| Crystal | Space group | System | Theory | Remark | Surface energy γ [J/m^2] |
|---|---|---|---|---|---|
| (010)-oriented monoclinic ordered InP0.5Sb0.5 surface | P21/m | 8.3 Å thick layer | r²SCAN | - | 0.44 |
| Ti2Pd2Ag | P4/mbm | (100) surface, 14.8 Å film | r²SCAN | - | 1.96 |
| (001)-oriented monoclinic Au3In2Bi2 surface | C2/m | 17.2 Å thick layer | HSE | doubtful: it includes the strain energy of another functional's geometry | 0.19 |
| Ag8Cu | R-3 | (0001) surface, 20.8 Å film | DFT-LDA | doubtful: it includes the strain energy of another functional's geometry | 1.12 |
| (110)-oriented chalcopyrite-ordered GaAs0.5Sb0.5 surface | - | 8.4 Å thick layer | GGA-PBEsol | - | 0.61 |
| Cd5S2Se3 | C2 | (100) surface, 14.2 Å film | r2SCAN+rVV10 | - | 0.85 |
| (110)-oriented cubic TiWMoAl surface | F-43m | 4.4 Å thick layer | GGA-PBEsol | - | 2.33 |
| Sc6MnAs2 | P-62m | (10-10) surface, 12.5 Å film | DFT-LDA | doubtful: it includes the strain energy of another functional's geometry | 1.25 |
| (010)-oriented monoclinic Bi3AsSe3 surface | P21/m | 6.3 Å thick layer | r2SCAN+D4 | doubtful: it includes the strain energy of another functional's geometry | 0.62 |
| (001)-oriented monoclinic MnFe2Pt8 surface | C2/m | 11.8 Å thick layer | r²SCAN | - | 1.92 |
| (110)-oriented monoclinic Ca2Cr3O8 surface | C2/m | 10.2 Å thick layer | r²SCAN | doubtful: it includes the strain energy of another functional's geometry | 0.87 |
| (110)-oriented tetragonal Au5Cu4Ge surface | P4/mmm | 4.4 Å thick layer | HSE | doubtful: it includes the strain energy of another functional's geometry | 0.94 |